## Sn2PbHgSeTe3 (Amm2)
DFT (LDA) results
energy of mixing from Pb3HgSeTe3 and Sn3HgSeTe3 in the Amm2 structure: -4.875 meV/atom